DFT results

r2SCAN gives Y3RhPd2 (space group P4/mmm) a colour CIELAB (L*) of 74, a colour CIELAB (a*) of 3, a colour CIELAB (b*) of 13 and a colour CIELAB (C*) of 13.
r2SCAN predicts that ZrPt8Al2 (space group Immm) has a colour CIELAB (L*) of 80, a colour CIELAB (a*) of 0.00, a colour CIELAB (b*) of 2 and a colour CIELAB (C*) of 2.